Simulation summary

ordered Mo$_{0.25}$W$_{0.75}$Se$_{2}$, 2D sheet, +3% biaxial strain in its plane by r2SCAN -> ionization potential (IP) 5.4 eV